Crystal & Space group & Case & Theory & Remark & Formation enthalpy [eV] \\
\hline
V-Zn compound V$_8$Zn & I4/mmm & neutral interstitial boron atom (B$_\text{i}$), supercell of 27 atoms, under zinc-rich conditions & r2SCAN meta-GGA & - & 0.93 \\
ordered Cd$_{0.75}$Zn$_{0.25}$Se$_{0.5}$Te$_{0.5}$ & Pmm2 & neutral tellurium self-interstitial (Te$_\text{i}$), 32 atoms per supercell, pure elements as reference & r²SCAN+SOC & doubtful: it includes the strain energy of another functional's geometry & 1.65 \\